First-principles data

With r²SCAN, we obtain for TaW₂B (Cmcm) an average volume per atom of 13.6 Å³ per atom.
With HSE06, we obtain for CdZn₅Se₃S₃ (Pmc2₁) an average volume per atom of 22.3 Å³ per atom.
Calculations on La2Ti3O9 (P21/m) with r2SCANh yield an average volume per atom of 12.3 Å³ per atom.
Calculations on BaGe₂Te₅ (I4̄2m) with r2SCAN+rVV10 yield an average volume per atom of 45.3 Å³ per atom.